Calculated properties

DFT-PBEsol predicts that MnAlGe (I4mm) has a G_Hill of 122.4 GPa, a Hill-averaged Young's modulus of 294.2 GPa, an elastic tensor component C11 of 292.1 GPa, an elastic tensor component C12 of 103.0 GPa, an elastic tensor component C13 of 106.5 GPa and an elastic tensor component C33 of 266.7 GPa.
DFT-r2SCAN gives I substituting for Cl in Rb2NbCl6 (Fm-3m) (1 in 24) a cell length a of 10.16 Å, an average distance from the dopant site to its nearest neighbor of 2.782 Å and a relative variation of the volume per atom of 2.781 %.
SOGGA11 predicts that Fe8Ni2InGa3 (Pm, #6) (remark: doubtful: it includes the strain energy of another functional's geometry) has an alloy formation enthalpy from the R-3m parent compounds Fe4NiGa2 and Fe4NiIn2 of 13.39 meV atom⁻¹.
DFT-HSE06 gives Li2CaBr4 (C2/m, #12) an average volume per atom of 30 Å³ per atom.
r2SCAN+D3(BJ) gives ZnCuAl4O8 (F-43m, #216) (remark: doubtful: it includes the strain energy of another functional's geometry) a ΔHf of -2.8 eV atom⁻¹.
DFT (LDA) gives Va(Si)^{×} (next to 2 C) in Si4C3Ge (Amm2, #38) (32-atom cell) a DOS within ~0.4 eV of EF of 0.135 states/eV per atom.
r2SCAN+SOC predicts that Ti6Pt7Al16 (Fm-3m, #225) has a DOS within ~0.4 eV of EF of 0.286 states/eV per atom.
DFT-HSE06 gives the (010) surface of K2SrCd2O4 (C2/m) (3.7 Å film) a surface energy per unit area of 0.5 J m-2.
DFT-PBEsol gives Ba4HfSnRu2O12 (R-3m, #166) a ΔHf of -2.4 eV atom⁻¹.
DFT-r2SCAN gives a neutral Zr vacancy (next to 12 Zr) in Zr7In (Fm-3m) (32-atom cell) a DOS within ~0.4 eV of EF of 1.259 states/eV per atom.
BLYP predicts that Nb(Ag) in Ag (metallic silver) (Fm-3m, #225) (1 in 27) (remark: doubtful: it includes the strain energy of another functional's geometry) has an energy of substitution of 2.0 eV.
r2SCAN+D3(BJ) gives a 2D sheet of YHBrI (P63mc, #186) (3 layers) a cleavage energy Ecl of 0.2 J m-2.
DFT-HSE06 gives Fe(In) in InGaZnO4 (indium gallium zinc oxide) (R3m, #160) (1 in 4) a calculated largest eigenvalue gap in the neighborhood of the Fermi level of 3.135 eV, a calculated highest occupied to lowest unoccupied eigenvalue gap of 3.135 eV, a net spin magnetic moment per cell of 5 μB and a maximum spin magnetic moment on a single atom of 4.235 μB. Experimentally, undoped InGaZnO4 (R-3m) has a band gap of 3.5 eV (single crystal).
DFT-r2SCAN gives Au(Mg) (site 4 of 5) in ordered Mg3In0.75Ga0.25 (P4/mmm, #123) (1 in 48) a DOS within ~0.4 eV of EF of 0.350 states/eV per atom.
DFT-HSE06 predicts that MgTiAu4 (P4/mmm, #123) (remark: doubtful: it includes the strain energy of another functional's geometry) has a ΔHf of -0.4 eV atom⁻¹.
GAM predicts that the (100) surface of CoSn2 (I4/mcm) (9.4 Å film) (remark: doubtful: it includes the strain energy of another functional's geometry) has a surface energy per unit area of 1.2 J m-2.